PBEsol run on Li₂PdAl in #216 finished: modulus of rigidity (Hill average) = 33.66 GPa, Hill-averaged Young's modulus = 87.81 GPa, C11 = 96.73 GPa, C12 = 63.84 GPa, C44 = 54.16 GPa, Poisson's ratio (Voigt–Reuss–Hill average) = 0.304